{"compound": "Li₂TaNbO₆", "space_group": "R3̄", "method": "SCAN", "remark": "doubtful: it includes the strain energy of another functional's geometry", "enthalpy of formation [eV/atom]": -2.91}
{"compound": "Mg₃ZnN", "space_group": "Pm3̄m", "method": "PET-OMat-S (machine-learned potential)", "enthalpy of formation [eV/atom]": -0.35}
{"compound": "HfZrTi₂N₄", "space_group": "R3m", "method": "PET-OMAD-S (machine-learned potential)", "enthalpy of formation [eV/atom]": -1.93}
{"compound": "B₄N₃As", "space_group": "P6̄m2", "method": "RPBE+D3", "enthalpy of formation [eV/atom]": 0.31}
{"compound": "ordered GeS₀.₅Se₀.₅", "space_group": "P1", "method": "PET-OMat-S (machine-learned potential)", "remark": "doubtful: it includes the strain energy of another functional's geometry", "enthalpy of formation [eV/atom]": -0.23}
{"compound": "Cs2SiBrI5", "space_group": "I4mm", "method": "PET-OMAD-S (machine-learned potential)", "enthalpy of formation [eV/atom]": -1.06}
{"compound": "vanadium nitride (VN)", "space_group": "P6₃/mmc", "method": "MS2", "enthalpy of formation [eV/atom]": -1.14, "measured": "VN (Fm-3m): formation enthalpy = -217.5 kJ/mol (298 K)"}
{"compound": "Ta₂WCN₂", "space_group": "P3m1", "method": "optB88-vdW", "remark": "doubtful: it includes the strain energy of another functional's geometry", "enthalpy of formation [eV/atom]": -1.07}